compound; symmetry; case; method; remark; result
La₂Au₃Zn₄Ga; P4̄m2; Au_La (q = 0) center, 30-atom cell, from the pure elements; r²SCAN+SOC; doubtful: it includes the strain energy of another functional's geometry; E_form 3.31 eV
Bi3InSb2Te9; -; sheet; r²SCAN+rVV10; doubtful; ionization energy 5.35 eV
TaPt3Ni; C2/c; -; hybrid DFT (HSE06); -; calculated energy band gap 0.00 eV
CsLiTlBi; R3m; -; hybrid DFT (HSE06); -; CBM effective mass 0.26 m₀
I; C2; Va_I (q = 0) center (site 1 of 4), 24-atom cell, from the pure elements; optPBE-vdW; doubtful: it includes the strain energy of another functional's geometry; E_form 1.18 eV
B2 ZrCo; -; Zr_Co (q = 0) center, 32-atom cell, Zr-rich; DFT (r2SCAN); not the ground state; E_form 2.03 eV
NiAgIn2; Imm2; (010) surface, 6.5 Å film; DFT (r2SCAN); -; "average nearest-neighbor distance ⟨d_NN⟩ 2.649 Å; film thickness t from the outermost nuclear positions 5.463 Å; closest atom–atom distance 2.569 Å"
(110) Ti₅Mo surface; P1̄; 10.5 Å film; DFT (LDA); doubtful: it includes the strain energy of another functional's geometry; surface formation energy 2.56 J m-2
(110) Ta₄NbW surface; P4/mmm; 6.9 Å film; DFT (r2SCAN); -; "average nearest-neighbor distance ⟨d_NN⟩ 2.754 Å; film thickness t from the outermost nuclear positions 4.707 Å; closest atom–atom distance 2.712 Å"
CaCuBi; F-43m; (110) surface, 9.3 Å film; optB88-vdW; -; density of states within about 0.2 eV of the Fermi energy 0.127 states/eV per atom
Nb2Pt; I4/mcm; (101) surface, 10.0 Å film; DFT (r2SCAN); -; density of states within about 0.2 eV of the Fermi energy 0.964 states/eV per atom
(100) Sr₂CuO₂ClI surface; I4mm; 4.0 Å film; DFT (PBEsol); -; surface formation energy 0.65 J m-2